DFT results

- TlHgV₂Br₈ (P1, no. 1): r²SCAN+U+rVV10 shifted to the HSE06 gap n (λ = 589 nm, E at 12° to c) 2.12, refractive index at 589 nm nearly normal to the bc plane 2.11, n (λ = 589 nm, E at 5° to b) 2.50